Compound	Symmetry	Functional	Result
Rh2AgGa3	P4/mmm	DFT-PBEsol	elastic stiffness constant C33 154.9 GPa; elastic stiffness constant C44 41.56 GPa; ħω_p (directional average) 4.176 eV; free-carrier plasma energy in the ab plane 3.963 eV; Drude ħω_p (c-axis component) 4.571 eV; orientationally averaged ρλ figure of merit 16.96 10⁻¹⁶ Ω m²
AlCo₃Ti₂	R3̄m	DFT-HSE06	elastic stiffness constant C33 357.6 GPa; elastic stiffness constant C44 60.79 GPa; Hill-averaged Poisson ratio 0.291; longitudinal sound velocity vl (polycrystalline) 6.835 km/s; transverse acoustic velocity vT in polycrystalline form 3.709 km/s; Debye temperature derived from elastic moduli 531.8 K
HgSr₂I₄	R3̄m	vdW-DF2	elastic stiffness constant C33 10.63 GPa; elastic stiffness constant C44 3.85 GPa; Hill-averaged Poisson ratio 0.278
Al5P2AsBi2	I-4m2	DFT-PBEsol	elastic stiffness constant C33 89.57 GPa; elastic stiffness constant C44 38.67 GPa; Hill-averaged Poisson ratio 0.283; longitudinal sound velocity vl (polycrystalline) 4.811 km/s; transverse acoustic velocity vT in polycrystalline form 2.647 km/s; Debye temperature derived from elastic moduli 300.3 K
Au₂ScYGe₂	P3m1	DFT-PBEsol	elastic stiffness constant C33 145.9 GPa; elastic stiffness constant C44 60.16 GPa; Hill-averaged Poisson ratio 0.292; longitudinal sound velocity vl (polycrystalline) 4.309 km/s; transverse acoustic velocity vT in polycrystalline form 2.335 km/s; Debye temperature derived from elastic moduli 289.5 K
Ta2Nb3CN4	P-6m2	DFT-PBEsol	elastic stiffness constant C33 826.4 GPa; elastic stiffness constant C44 210.2 GPa; Hill-averaged Poisson ratio 0.235; longitudinal sound velocity vl (polycrystalline) 7.544 km/s; transverse acoustic velocity vT in polycrystalline form 4.438 km/s; Debye temperature derived from elastic moduli 663.3 K
Mg₂SrN₂	P3̄m1	DFT-PBEsol	elastic stiffness constant C33 187.1 GPa; elastic stiffness constant C44 85.01 GPa; Hill-averaged Poisson ratio 0.201; longitudinal sound velocity vl (polycrystalline) 7.224 km/s; transverse acoustic velocity vT in polycrystalline form 4.420 km/s; Debye temperature derived from elastic moduli 599.2 K
Ta₂Si (ditantalum silicide)	I4/mcm	DFT-PBEsol	elastic stiffness constant C33 353.9 GPa; elastic stiffness constant C44 135.5 GPa; Hill-averaged Poisson ratio 0.283; longitudinal sound velocity vl (polycrystalline) 5.301 km/s; transverse acoustic velocity vT in polycrystalline form 2.916 km/s; Debye temperature derived from elastic moduli 385.4 K
LuLaP₂	P4/mmm	HSE12s	elastic stiffness constant C33 193.3 GPa; elastic stiffness constant C44 47.13 GPa; Hill-averaged Poisson ratio 0.216; longitudinal sound velocity vl (polycrystalline) 5.061 km/s; transverse acoustic velocity vT in polycrystalline form 3.047 km/s; Debye temperature derived from elastic moduli 344.2 K
CaCo2SiP	I4mm	DFT-PBEsol	elastic stiffness constant C33 194.3 GPa; elastic stiffness constant C44 107.7 GPa; ħω_p (directional average) 3.595 eV; free-carrier plasma energy in the ab plane 3.381 eV; Drude ħω_p (c-axis component) 3.990 eV; orientationally averaged ρλ figure of merit 13.46 10⁻¹⁶ Ω m²
Pd₃ZrSi₂	P6/mmm	DFT-r2SCAN	elastic stiffness constant C33 301.2 GPa; elastic stiffness constant C44 59.91 GPa; Hill-averaged Poisson ratio 0.372; longitudinal sound velocity vl (polycrystalline) 5.386 km/s; transverse acoustic velocity vT in polycrystalline form 2.434 km/s; Debye temperature derived from elastic moduli 324.8 K
Sn₂SiGe₃	P3m1	DFT-PBEsol	elastic stiffness constant C33 120.8 GPa; elastic stiffness constant C44 32.55 GPa; Hill-averaged Poisson ratio 0.252; empirically estimated Vickers hardness 5.307 GPa; longitudinal sound velocity vl (polycrystalline) 4.546 km/s; transverse acoustic velocity vT in polycrystalline form 2.618 km/s